Simulation summary

According to HSE06 on r2SCAN geometries, a Ga atom (neighbours O at 1.85, 1.92, 1.96, 2.04, 2.09 and 2.10 Å; nearest metal Ga at 2.82 Å; 3.77 Å from the defect) at an O vacancy (charge +2; the missing O was bonded to 3 Ga; nearest metals Ga at 1.9 Å, Ga at 2.1 Å, Ga at 2.3 Å, Ga at 3.0 Å and Ga at 3.1 Å) in am-Ga2O3 (remark: such values missed their lab check; a learned potential made the glass; includes a lasting rearrangement of the glass) has a quadrupole coupling C_Q of ⁷¹Ga of -26.5 MHz and a field-gradient asymmetry η of 0.66.